{"compound": "Sn3GeO8", "space_group": "P2/m", "system": "neutral O vacancy (site 1 of 4), 24-atom cell", "method": "GGA-PBEsol", "average nearest-neighbor outward relaxation at the defect site [Å]": -0.039, "largest atomic shift in the host crystal [Å]": 0.296}
{"compound": "ordered Cd0.75Hg0.25Te", "space_group": "#6", "system": "neutral missing mercury atom, supercell size: 32 atoms", "method": "GGA-PBEsol", "average nearest-neighbor outward relaxation at the defect site [Å]": -0.289, "largest atomic shift in the host crystal [Å]": 0.312}
{"compound": "MgCuO2", "space_group": "#141", "system": "neutral missing copper atom, supercell size: 32 atoms", "method": "DFT-LDA", "average nearest-neighbor outward relaxation at the defect site [Å]": 0.163, "largest atomic shift in the host crystal [Å]": 0.183}
{"compound": "TiO2 (titania)", "space_group": "#181", "system": "neutral missing oxygen atom, supercell size: 27 atoms", "method": "GGA-PBEsol", "average nearest-neighbor outward relaxation at the defect site [Å]": -0.163, "largest atomic shift in the host crystal [Å]": 0.343}
{"compound": "beta-silicon nitride", "system": "neutral missing nitrogen atom (site 1 of 2), supercell size: 42 atoms", "method": "GGA-PBEsol", "average nearest-neighbor outward relaxation at the defect site [Å]": -0.093, "largest atomic shift in the host crystal [Å]": 0.093}
{"compound": "AgInTe2 (silver indium telluride)", "space_group": "#160", "system": "neutral missing tellurium atom (next to 1 Ag and 3 In), supercell size: 28 atoms", "method": "GGA-PBE", "average nearest-neighbor outward relaxation at the defect site [Å]": -0.268, "largest atomic shift in the host crystal [Å]": 0.528}
{"compound": "GeSi2N4", "space_group": "#9", "system": "neutral nitrogen-on-germanium antisite defect, supercell size: 28 atoms", "method": "GGA-PBE", "average nearest-neighbor outward relaxation at the defect site [Å]": -0.074, "largest atomic shift in the host crystal [Å]": 0.327}
{"compound": "Hf2Ti6CN7", "space_group": "#139", "system": "neutral missing hafnium atom, supercell size: 32 atoms", "method": "GGA-PBEsol", "average nearest-neighbor outward relaxation at the defect site [Å]": 0.000, "largest atomic shift in the host crystal [Å]": 0.130}